Calculated properties

Q: What does r2SCAN+rVV10 give for a lone Ta atom adsorbed on Al(111) with both in-plane lattice constants expanded by 3% (remark: not checked against measurements)?
A: The lowest hopping diffusion barrier is 0.393 eV and the adatom–surface atom exchange barrier, Eex is 0.151 eV.

Q: What does r2SCAN+rVV10 give for a single Mn adatom on Cu(110) under 3% of biaxial compression (remark: not checked against measurements)?
A: The lowest hopping diffusion barrier is 0.144 eV, the activation energy for adatom hopping in the second easiest direction is 1.023 eV and the adatom–surface atom exchange barrier, Eex is 0.159 eV.

Q: What does r2SCAN+rVV10 give for a single Ag adatom on Au(111) under 3% of biaxial compression (remark: not checked against measurements)?
A: The lowest hopping diffusion barrier is 0.038 eV.

Q: What does PBEsol give for a single Au adatom on 1L-MoSe2 (remark: the same calculation in r2SCAN+rVV10 missed its lab check on barriers; the search for paths was incomplete)?
A: The lowest hopping diffusion barrier is 0.096 eV.

Q: What does r2SCAN+rVV10 give for a single Co adatom on Pt(100) (remark: this method missed its lab check on barriers)?
A: The lowest hopping diffusion barrier is 1.049 eV and the adatom–surface atom exchange barrier, Eex is 0.690 eV.

Q: What does RPBE give for a single Ni atom adsorbed on Mo(110) at a biaxial strain of −1.5% (remark: not checked against measurements)?
A: The lowest hopping diffusion barrier is 0.382 eV.

Task: estimate the RPBE result for a single Al atom adsorbed on Ag(111) at a biaxial strain of −3% (remark: not checked against measurements).
Answer: lowest hopping diffusion barrier 0.044 eV and adatom–surface atom exchange barrier, Eex 0.379 eV

Task: estimate the r2SCAN+rVV10 result for one adsorbed Al atom on an Nb(110) substrate (remark: this method missed its lab check on barriers).
Answer: lowest hopping diffusion barrier 0.288 eV

Task: estimate the r2SCAN+rVV10 result for an isolated Ru atom adsorbed on Ta(110) covered by two pseudomorphic Ti overlayers (remark: not checked against measurements; the added element's arrangement is assumed).
Answer: lowest hopping diffusion barrier 0.373 eV

Task: estimate the PBEsol result for a lone Ag atom adsorbed on Rh(111) with both in-plane lattice constants expanded by 1.5% (remark: not checked against measurements).
Answer: lowest hopping diffusion barrier 0.097 eV

Q: What does RPBE give for a single Fe adatom on Ir(100) (remark: the same calculation in r2SCAN+rVV10 missed its lab check on barriers)?
A: The lowest hopping diffusion barrier is 0.924 eV and the adatom–surface atom exchange barrier, Eex is 1.265 eV.

Q: What does RPBE give for a single sodium adatom on the (111) surface of TiN with a full monolayer of oxygen where the next nitrogen layer would be (remark: the same calculation in r2SCAN+rVV10 missed its lab check on barriers; an idealized termination)?
A: The lowest hopping diffusion barrier is 0.121 eV.

Q: What does r2SCAN+rVV10 give for a single chromium adatom supported on monolayer PtS2 in the 1T phase (remark: this method missed its lab check on barriers)?
A: The lowest hopping diffusion barrier is 0.267 eV.

Task: estimate the PBEsol result for a single Zr adatom on clean AlN(10-10) (remark: the same calculation in r2SCAN+rVV10 missed its lab check on barriers).
Answer: lowest hopping diffusion barrier 1.157 eV and activation energy for adatom hopping in the second easiest direction 3.271 eV

Q: What does RPBE give for an isolated W atom adsorbed on Ru(0001) covered by two pseudomorphic Ir overlayers (remark: not checked against measurements; the added element's arrangement is assumed)?
A: The lowest hopping diffusion barrier is 0.671 eV.

Q: What does rev-vdW-DF2 give for a single Re adatom on clean GaN(10-10) (remark: the same calculation in r2SCAN+rVV10 missed its lab check on barriers; the adatom is metastable, as it's lower once it enters or rearranges the surface; assumes that the spin changes freely along the path)?
A: The lowest hopping diffusion barrier is 1.112 eV and the activation energy for adatom hopping in the second easiest direction is 2.639 eV.

Task: estimate the r2SCAN+rVV10 result for a single Ga adatom on 1L-MoS2 (remark: this method missed its lab check on barriers; the program warned about an electronic state; may depend on the cell and k-mesh).
Answer: lowest hopping diffusion barrier 0.170 eV

Q: What does rev-vdW-DF2 give for a single Mg adatom on clean TaC(100) (remark: the same calculation in r2SCAN+rVV10 missed its lab check on barriers)?
A: The lowest hopping diffusion barrier is 0.188 eV.

Task: estimate the rev-vdW-DF2 result for a single Ge adatom on clean ZrN(100) (remark: the same calculation in r2SCAN+rVV10 missed its lab check on barriers; the program warned about an electronic state).
Answer: lowest hopping diffusion barrier 1.421 eV

Task: estimate the rev-vdW-DF2 result for a single boron adatom supported on monolayer HfS2 in the 1T phase (remark: the same calculation in r2SCAN+rVV10 missed its lab check on barriers).
Answer: lowest hopping diffusion barrier 0.604 eV

Task: estimate the r2SCAN+rVV10 result for a single Cl adatom on clean RuAl(110) (remark: this method missed its lab check on barriers; the program warned about an electronic state; the slab's magnetism may be an artefact).
Answer: lowest hopping diffusion barrier 0.262 eV

Task: estimate the HSE06//r2SCAN+rVV10 result for a single Zn adatom on bare α-Al2O3(0001) (remark: the same calculation in r2SCAN+rVV10 missed its lab check on barriers).
Answer: lowest hopping diffusion barrier 0.089 eV

Task: estimate the r2SCAN+rVV10 result for a single Pt atom adsorbed on Co(0001) at a biaxial strain of −1.5% (remark: not checked against measurements).
Answer: lowest hopping diffusion barrier 0.077 eV

Q: What does r2SCAN+rVV10 give for a single Ru adatom on bare rutile TiO2(110) (remark: this method missed its lab check on barriers; the search for paths was incomplete; the adatom is metastable, as it's lower once it enters or rearranges the surface; assumes that the spin changes freely along the path; depends on the slab's thickness)?
A: The lowest hopping diffusion barrier is 0.263 eV.

Task: estimate the PBEsol result for an isolated Bi adatom on F-passivated Si(111) with one F per top-layer Si atom (remark: the same calculation in r2SCAN+rVV10 missed its lab check on barriers; the adatom is metastable, as it's lower once it enters or rearranges the surface; an idealized termination).
Answer: lowest hopping diffusion barrier 0.004 eV

Q: What does HSE06//r2SCAN+rVV10 give for a single Au adatom on clean MgO(100) (remark: the same calculation in r2SCAN+rVV10 missed its lab check on barriers)?
A: The lowest hopping diffusion barrier is 0.317 eV.

Q: What does PBEsol give for one Al adatom on graphene stretched biaxially by 3% (remark: the same calculation in r2SCAN+rVV10 missed its lab check on barriers)?
A: The lowest hopping diffusion barrier is 0.146 eV.

Task: estimate the rev-vdW-DF2 result for a single Sb adatom on bare CoSi2(111), ending in a Si-Co-Si trilayer (remark: the same calculation in r2SCAN+rVV10 missed its lab check on barriers).
Answer: lowest hopping diffusion barrier 0.550 eV

Task: estimate the r2SCAN+rVV10 result for a single Mg adatom on clean NiSi(010) (Pnma setting with b as the shortest axis) (remark: this method missed its lab check on barriers; probably depends on the cell's size; the thin slab distorts; the surface is metastable, as it has a lower form).
Answer: lowest hopping diffusion barrier 0.577 eV and activation energy for adatom hopping in the second easiest direction 1.078 eV

Q: What does RPBE give for a lone Pt atom adsorbed on W(110) with both in-plane lattice constants expanded by 3% (remark: not checked against measurements)?
A: The lowest hopping diffusion barrier is 0.504 eV.

Q: What does RPBE give for a single Re adatom on Pd(111) (remark: the same calculation in r2SCAN+rVV10 missed its lab check on barriers; functionals disagree on its spin; the slab's magnetism may be an artefact)?
A: The lowest hopping diffusion barrier is 0.062 eV and the adatom–surface atom exchange barrier, Eex is 0.478 eV.

Q: What does rev-vdW-DF2 give for a single Ir adatom on monolayer h-BN under 3% of biaxial tension (remark: the same calculation in r2SCAN+rVV10 missed its lab check on barriers; the search for paths was incomplete; a saddle lies slightly off the traced path; functionals disagree on its spin)?
A: The lowest hopping diffusion barrier is 0.406 eV.